DFT results

Within r²SCANh, BeSiP2 (I-42d) is found to have a formation energy per atom of -0.5 eV per atom. Within r²SCAN+rVV10, Tl$_{2}$LuInSe$_{4}$ (#121) is found to have a formation energy per atom of -1.0 eV per atom. Within r2SCAN, α-V2O5 (Pmmn) is found to have a formation energy per atom of -2.5 eV per atom. When it is measured, the formation enthalpy is -373 kcal/mol (298 K). Li3Ni2Nb3O12 (R3) was studied in r2SCAN, where its formation energy per atom equals -2.3 eV per atom. RbCdP (P-6m2) was studied in HSEsol, where its formation energy per atom equals -0.4 eV per atom. Within r²SCAN+rVV10, LaSI (lanthanum sulfoiodide) (#14) is found to have a formation energy per atom of -2.2 eV per atom. C3H6PN (P1) was studied in r²SCAN+D4, where its formation energy per atom equals 0.0 eV per atom. LaRh2Ge2 (I4/mmm) was studied in PBE, where its formation energy per atom equals -0.9 eV per atom. Na$_{2}$CuFeO$_{4}$ (#2) was studied in r²SCAN+U, where its formation energy per atom equals -1.5 eV per atom. Cr$_{3}$W$_{2}$O$_{15}$ (#5) was studied in r2SCAN, where its formation energy per atom equals -1.9 eV per atom. Within r²SCAN+rVV10, TlAuSe$_{3}$ (#15) is found to have a formation energy per atom of -0.2 eV per atom. SrAl2P2 (P63/mmc) was studied in HSE06, where its formation energy per atom equals -0.8 eV per atom.